Calculated properties

As_S (next to 1 Hf and 2 Zr) in a sheet of TaZrHfS6 (on 1 of 18 sublattice sites) was studied in PBEsol (remark: doubtful), where its D(E) averaged from about 0.4 eV below to about 0.4 eV above E_F equals 0.300 states/eV per atom.
Within HSE06, P substituting for Te in Ag2Te2Se (P-1) (1 in 14) (remark: doubtful: it includes the strain energy of another functional's geometry) is found to have a substitution energy E_sub of 0.63 eV.